Simulation summary

4H-SiC (P63mc), interstitial Ir, 4H polytype, charge 0, spin 1/2, about C1 symmetry, nucleus: C with 3 Si at 1.77 to 2.08 Å and 1 Ir at 1.93 Å, with the most spin | DFT-HSE06 | isotropic ¹³C hyperfine coupling a 47.0 MHz | axial ¹³C hyperfine coupling b (A∥ = a + 2b) 33.9 MHz | net spin on the atom (in its Voronoi cell) 0.363 electrons | net s spin on the atom (in its PAW sphere) 0.013 electrons | net p spin on the atom (in its PAW sphere) 0.185 electrons
cubic diamond (C), substitutional B atom adjacent to a substitutional Al atom, charge +1, spin 1/2, about Cs symmetry, nucleus: C with 4 C at 1.53 to 1.55 Å, 2.37 Å from the atom with the most spin | r2SCAN on HSE06 geometries (remark: probably depends on the cell's size; in a test radical the isotropic part was over 25% off the all-electron value) | isotropic ¹³C hyperfine coupling a 10.6 MHz | axial ¹³C hyperfine coupling b (A∥ = a + 2b) 4.06 MHz